Crystal & Space group & Case & Functional & Net magnetic moment [μB/atom] \\
\hline
TiCr3Te8 & R-3m & sheet, 2 layers & DFT (LDA) & 0.6 \\
cesium potassium osmium oxide (Cs₂K₂OsO₄) & C2/m & (010) slab, thickness t = 6.4 Å & AM05 & 0.2 \\
TiMn2Ga5 & I4/mmm & (100) surface, 3.8 Å film & DFT-r2SCAN & 1.1 \\
Co₂Pt₂Ni₅ intermetallic & C2/m & (100) slab, thickness t = 10.2 Å & DFT-HSE06 & 1.0 \\